Calculated properties

With PBEsol, we obtain for palladosilicide (Pd$_2$Si) (-3% biaxial (0001) strain at constant perpendicular cell length) a density of states within about 0.2 eV of the Fermi level of 0.191 states/eV per atom.